DFT results

A Zn atom (bonded to 4 O; 2.46 Å from the defect) at interstitial H (charge +1; as a hydroxyl; nearest metals Zn at 2.5 Å, Zn at 2.5 Å, Zn at 2.5 Å, In at 2.6 Å and In at 2.7 Å) in amorphous InGaZnO_x (In/Ga/Zn molar ratio 2/1/2) was studied in HSE06 on r2SCAN geometries (remark: such values missed their lab check; a learned potential made the glass; the structure isn't a minimum in HSE06; the sign means little, as η is near 1), where its ⁶⁷Zn C_Q equals -17.7 MHz.
An ordered monolayer of the thiol C6H5F9S (R-SH → RS* + ½ H2, R = 1H,1H,2H,2H-perfluorohexyl) on bare Cu(111) (3.64 molecules per nm², 2 per cell) was studied in rev-vdW-DF2 (remark: not checked against measurements), where its substrate work function before coating equals 5.05 eV.
La on Al's site in a stack of amorphous Al2O3 between TiN(001) electrodes with 5.2 more O per nm² (3.6 Å from the electrode's outer plane at interface 1, in the amorphous Al2O3, at a site bonded to 1 N + 5 O, 8.6×10¹³ per cm²) was studied in LAK (remark: one site in one model; the defect moves or rebonds away from this site), where its number of electrons donated to the metal gate by the defect, Bader partitioning equals -0.16 and its Bader charge on La equals 2.24 e.
the Zr_Cu defect 1.0 Å beneath the Al-terminated (001) surface of θ-CuAl$_2$ (Zr relaxes off the site) was studied in rev-vdW-DF2 (remark: this method missed its lab check on pure metals; a whole plane shifted sideways, so it may depend on the slab's size), where its E$_{sub}$ (Zr replacing Cu, solid Zr and Cu as references) equals 0.45 eV.
Within PBE0-D3(BJ)/SMD//B3LYP-D4, the splitting of the Si–Si bond of the SiGe model cluster SiH$_2$(OH)-Si(SiH$_3$)(GeH$_3$)$_2$ in water with OH⁻ as the etching species (3 further explicit waters, etchant at 1 mol/L, direct path with no adduct) (remark: this method missed its lab check) is found to have a Gibbs free energy of the reactant complex relative to the separated reactants at 25 °C of -14.1 kJ mol⁻¹, a free energy of the first transition state (Si–O bond formation, Si–Si bond breaking and hydrogen transfer) with respect to the isolated reactants at 25 °C of 58.8 kJ mol⁻¹, a ΔG of the intermediate vs. separated reactants (bond broken, new group bound to the center, 25 °C) of -32.3 kJ mol⁻¹, a TS2 free energy referenced to the free reactants (H-transfer step, T = 25 °C) of -14.4 kJ mol⁻¹ and a ΔG of the product complex vs. separated reactants (25 °C) of -71.9 kJ mol⁻¹.
Within r²SCAN, a random zinc-blende Ga0.25Al0.75Sb alloy is found to have an average net atomic charge of Ga from Bader analysis of 0.40 e, an average net atomic charge of Al from Bader analysis of 1.83 e and an average net atomic charge of Sb from Bader analysis of -1.47 e.
Within r2SCAN+rVV10, a free-standing (11-20) film of 6 cation layers cut from α (corundum, R-3c) Al2O3 (indexed on a 4.8 × 4.8 × 13.0 Å cell, with 2 × (O replaced by 2 F) on each face per 36 Å² cell) (remark: not checked against measurements) is found to have a cation layer 1–2 spacing (surface layer = 1, avg. of both sides) of 2.390 Å, a cation layer 2–3 spacing (surface layer = 1, avg. of both sides) of 2.375 Å and a cation layer 3–4 spacing (surface layer = 1, avg. of both sides) of 2.376 Å.
columnar-ordered B-substituted wurtzite AlN (B on 25% of cation sites, filled columns parallel to the c axis) (stress-free, Al36B12N48 cell) was studied in r2SCAN+rVV10, where its mean atomic charge of Al from Bader analysis equals 2.50 e, its mean atomic charge of B from Bader analysis equals 2.20 e and its mean atomic charge of N from Bader analysis equals -2.42 e.
Within r²SCAN, O diffusing interstitially in ZB indium(III) phosphide (path: the lowest for long-range travel, charge 0) (remark: this method missed its lab check) is found to have an E$_m$(ΔV/V$_0$ = -1.5%, hydrostatic strain) of 2.238 eV, an E$_m$(ΔV/V$_0$ = +1.5%, hydrostatic strain) of 2.281 eV, a migration energy at -2% biaxial strain in the (001) plane for the most favorable orientation of 2.165 eV, a migration energy at +2% biaxial strain in the (001) plane for the most favorable orientation of 2.268 eV, a diffusion barrier for the most favourable orientation under uniaxial [110] loading, strain -1% of 2.259 eV and a diffusion barrier for the most favourable orientation under uniaxial [110] loading, strain +1% of 2.296 eV.
Within LC-ωPBE-D3(BJ)/SMD//B3LYP-D4, the aqueous oxidation of the Si-Si bond of SiH(SiH3)2-SiH3 (a cluster model of silicon) by H2O2 (3 further explicit waters, etchant at 1 mol/L, multistep oxidation) (remark: this method missed its lab check; in ωB97M-V/SMD it lies below a neighboring minimum, so is no barrier from that side) is found to have a Gibbs energy change at 25 °C on going from the separated reactants to transition state 1 (Si-O formation accompanied by 2 H transfers) of 101.6 kJ mol⁻¹.
Within harmonic transition-state theory on rev-vdW-DF2, CHCHCHCHCHO(a) → CCHCHCHCHO(a) + H(a) on the Ni(111) facet (remark: this method missed its lab check on barriers) is found to have a log10 of the rate constant of the forward reaction in s⁻¹ at 200 °C of 8.0, a log10 of the rate constant of the forward reaction in s⁻¹ at 300 °C of 9.0, a log10 of the rate constant of the forward reaction in s⁻¹ at 400 °C of 9.8 and a log10 of the reverse rate coefficient in s⁻¹ per surface site at 300 °C, for unit coverages of the reacting species of 8.2.
the protonolysis reaction ScBr$_3$(g) + HI(g) → ScBr$_2$I(g) + HBr(g) was studied in collision-limit rate theory on ωB97M-V//ωB97X-D3(BJ) (remark: this method missed its lab check on rates; no saddle was found, and the real rate may be far lower), where its upper limit to log10 of the reaction efficiency k/k$_{coll}$ at 100 °C (high-pressure limit) equals -1.5, its upper limit to log10 of the reaction efficiency k/k$_{coll}$ at 200 °C (high-pressure limit) equals -1.1, its upper limit to log10 of the reaction efficiency k/k$_{coll}$ at 300 °C (high-pressure limit) equals -0.8 and its upper limit to log10 of the reaction efficiency k/k$_{coll}$ at 400 °C (high-pressure limit) equals -0.7.
An O atom (neighbours Ga at 1.95 Å (which has 3 O), Ga at 1.97 Å (5 O), Ga at 2.00 Å (4 O), Ga at 2.10 Å (5 O); 2.22 Å from the defect) at an O vacancy (charge 0; the missing O was bonded to 3 Ga; nearest metals Ga at 1.6 Å, Ga at 1.6 Å, Ga at 1.9 Å, Ga at 3.4 Å and Ga at 3.5 Å) in a-Ga$_2$O$_3$ was studied in LAK ΔSCF on r2SCAN geometries (remark: not checked against measurements; a learned potential made the glass), where its ΔBE(O 1s) relative to the O mean in the defect-free film equals 0.69 eV.
Within LC-ωPBE-D3(BJ)/SMD//B3LYP-D4, Si(OH)$_3$–CH$_3$ + H$_3$PO$_4$ (aqueous Si–C cleavage, low-k organosilicate cluster model) (3 further explicit waters, etchant at 1 mol/L, dissociative path) (remark: this method missed its lab check) is found to have an overall free-energy barrier ΔG‡ (25 °C, largest climb from the reactants or any earlier minimum) of 171.1 kJ mol⁻¹ and a decadic logarithm of the Eyring–Polanyi rate per bond in s⁻¹ at 25 °C with etchant at 1 mol dm⁻³ of -17.2.
Within r²SCAN, hexagonal SiC (silicon carbide) (P6$_3$mc) (4H polytype, in hydrostatic tension) is found to have a stored elastic energy at 0.8% mean normal strain of 4.0 meV per atom, a stored elastic energy at 2% mean normal strain of 24.7 meV per atom, a stored elastic energy at 4% mean normal strain of 93.7 meV per atom, a stored elastic energy at 6% mean normal strain of 199.5 meV per atom, a stored elastic energy at 8% mean normal strain of 335.4 meV per atom and a stored elastic energy at 10% mean normal strain of 495.7 meV per atom.
an isolated pair of neutral Lu and Pt atoms (lowest electronic state found, relative to the separate atoms) was studied in scalar-relativistic ωB97M-V (remark: not checked against measurements; lacks spin-orbit coupling, which matters here), where its pair potential V(r) at r = 1.1 Å equals 167.6 eV, its pair potential V(r) at r = 1.2 Å equals 102.3 eV, its pair potential V(r) at r = 1.3 Å equals 62.21 eV, its pair potential V(r) at r = 1.4 Å equals 37.10 eV, its pair potential V(r) at r = 1.5 Å equals 21.31 eV and its pair potential V(r) at r = 1.6 Å equals 11.31 eV.
The reaction O-H* + O-InMe2* → (O)2InMe* + CH4 (later ligand exchange; following O-H* + InMe3 → O-InMe2* + CH4; the grafted In is bonded to one O of the surface) on OH-covered a-SiO$_2$ with 4.1 OH nm⁻² (1.45 nm² cell) was studied in ωB97M-V//r2SCAN+rVV10 with a CCSD(T) cluster correction (remark: not checked against measurements; one patch of a glass that a learned potential made), where its energy change of reaction, final state = separated products equals -0.15 eV and its reaction energy with products still adsorbed equals -0.02 eV.
gaseous SiH2(CF3) (name: dihydrido(trifluoromethyl)silicon) was studied in ωB97X-D3(BJ), where its Hirshfeld charge q(Si) equals 0.27 e, its Hirshfeld (stockholder) charge of each H atom equals -0.05 e, its Hirshfeld (stockholder) charge of the trifluoromethyl moiety equals -0.16 e, its net Hirshfeld spin population at the Si site equals 0.82, its Hirshfeld spin on each H equals 0.05 and its net spin population on the trifluoromethyl moiety from Hirshfeld partitioning equals 0.08.
An As$_{\mathrm{Al}}$ center in monoclinic Al$_3$YN$_4$ (Cm) (an ordered alloy, on the 2a site with 4 N neighbours at a mean 1.96 Å, in the growth that favours it most, with chemical potentials relative to the elements of -0.75 eV for As and -2.23 eV for Al) was studied in r2SCAN with HSE06 band edges (remark: the host itself is unstable; the chemical potentials are unsure; not checked against measurements), where its formation energy (E$_F$ = E$_g$/2) equals 2.70 eV.
cyclo[C(CHC)CH(O)CHCHCHCH] adsorbed on Ru(10-11) was studied in r2SCAN+rVV10//rev-vdW-DF2 (remark: the same calculation in rev-vdW-DF2 missed its lab check), where its formation energy taking CH$_4$(g), H$_2$O(g) and H$_2$(g) as reference states equals 6.99 eV.
Within ωB97M-V//ωB97X-D3(BJ), the reaction TeOBr(g) + e⁻ → TeO⁺(g) + Br(g) + 2e⁻ (remark: not checked against measurements) is found to have a minimum energy thermochemically required for the reaction at 0 K of 11.30 eV.
InP:Ge (F-43m, N_Ge = 7.3×10²⁰ cm⁻³, 3.7% of P sites) (periodic array of neutral dopants, at the undoped r2SCAN+rVV10 lattice, no spin-orbit coupling) was studied in r²SCAN (remark: not checked against measurements; one dopant per cell can't show mixed charge states), where its ratio of free-hole concentration to dopant concentration equals 1.
Within LAK on r2SCAN geometries, a Ga atom (neighbours O at 1.84, 1.85 and 1.91 Å; nearest metal Ga at 2.96 Å; 1.61 Å from the defect) with the most spin in its sphere at an O vacancy (charge +1; the missing O was bonded to 1 Ga and 3 Zn; nearest metals Ga at 1.6 Å, Zn at 2.3 Å, Zn at 2.4 Å, Zn at 2.5 Å and Ga at 3.5 Å) in amorphous oxide of Ga and Zn in the atomic ratio 1:2 (remark: a learned potential made the glass; this form is never the stable one in HSE06) is found to have a local s spin magnetization inside the PAW sphere of 0.097 electrons, a spin-up minus spin-down p occupancy of the atom's PAW sphere of 0.104 electrons and a n$_d$↑ − n$_d$↓ in the atom's PAW sphere of 0.006 electrons.
the perovskite polymorph of GdScO$_3$ ((001) film at +1% biaxial strain, space group P21/m, pseudocubic axes a ≤ b, single domain at 0 K and fixed strain) was studied in LDA (remark: not checked against measurements), where its out-of-plane dielectric constant between fields of ±1 MV/cm equals 22.0, its out-of-plane induced polarization at 1 MV/cm equals 1.86 μC cm⁻² and its out-of-plane W$_{st}$ at 1 MV/cm equals 0.93 J/cm³.